HSE06 (relaxed in HSE06) gives one F atom replacing one O atom in amorphous In-Ga-Zn oxide (In:Ga:Zn atomic ratio 1:3:6) (mean over sites, E_F = E_CBM, vs. ½F2 and ½O2) (remark: a learned potential made the glass; not checked against measurements) a formation energy in charge state +1 of -0.47 eV.
DFT (r2SCAN) predicts that amorphous In–Ga mixed oxide, In:Ga = 1:2 in at.% (remark: a learned potential made the glass) has a ⟨q_Bader⟩ of In of 1.97 e, a ⟨q_Bader⟩ of Ga of 1.96 e and a ⟨q_Bader⟩ of O of -1.31 e.
DFT (r2SCAN) predicts that Hf0.5Zr0.5O2 (polar orthorhombic Pca2₁) doped with Mg on 6.25% of the cation sublattice and charge-balanced by vacancies on 3.12% of O sites (biaxially strained (0%) (111) film, one Hf15Zr15Mg2O62 special quasi-random supercell, monodomain state, direction 1 the long axis and direction 3 the polar axis, with P measured from fluorite) (remark: not checked against measurements) has an effective thin-film piezoelectric coefficient d33,f (substrate-clamped, along the surface normal) of -0.93 pm/V.
ωB97M-V//ωB97X-D3(BJ) gives F⁺ loss from the rearranged gas-phase GeH3F⁺ ion to give GeH3 (remark: not checked against measurements) a 0 K dissociation energy of 12.71 eV.
RPBE on r²SCAN+rVV10 geometries predicts that an isolated Na atom on unsupported graphene with a 21.8° tilt GB made up of five- and seven-membered rings (remark: the same calculation in r2SCAN+rVV10 missed its lab check) has a binding energy at the global-minimum site with respect to the free atom, positive if bound of 0.90 eV, an E_TS (through-sheet penetration, free atom = 0) of 8.57 eV, an energy of the lowest-energy site referenced to the adatom on the pristine sheet of -0.46 eV and a transition-state energy for passing through the sheet, relative to an adatom on the pristine sheet of 9.01 eV.
LAK on r²SCAN geometries gives an H atom (of a hydroxyl; nearest O at 1.022 and 1.54 Å; its O has Ga at 1.95 Å (which has 3 O), Zn at 2.26 Å (4 O), In at 2.35 Å (5 O)) at interstitial H (charge -1; as a hydroxyl; nearest metals Zn at 2.3 Å, Ga at 2.3 Å, Zn at 2.6 Å, Zn at 2.7 Å and In at 2.7 Å) in amorphous multicomponent oxide with In, Ga and Zn cations in a mole ratio of 4:2:3 (remark: such values missed their lab check, which had only other elements; a learned potential made the glass; metals trap two of the electrons, and in HSE06 such forms are almost never as stable as charge +1) a ²H NMR quadrupolar coupling parameter C_Q of 0.143 MHz and an electric field gradient asymmetry parameter of 0.04.
RPBE gives the twin boundary on (31-43) in WC-type TaN (remark: not checked against measurements; a lower structure may exist) a GBE (grain boundary energy) of 2.972 J/m2.
ωB97M-V/SMD//B3LYP-D4 predicts that HF2⁻-mediated B–N bond scission in the SiBN model cluster B(OH)2-NHSiH3 in water (associative attack at 1 molar etchant, with 3 more water molecules included explicitly) (remark: this method missed its lab check) has a ΔE‡_elec(gas) contribution to ΔG‡ (25 °C) of -39.2 kJ mol⁻¹, a ΔΔG‡_solv (continuum model, 25 °C) of 49.4 kJ mol⁻¹, a ZPE part of the Gibbs barrier (25 °C) of 5.7 kJ mol⁻¹, a thermal enthalpy term in the activation free energy at 25 °C of 0.7 kJ mol⁻¹ and an activation entropy term −TΔS‡ at 25 °C of 50.3 kJ mol⁻¹.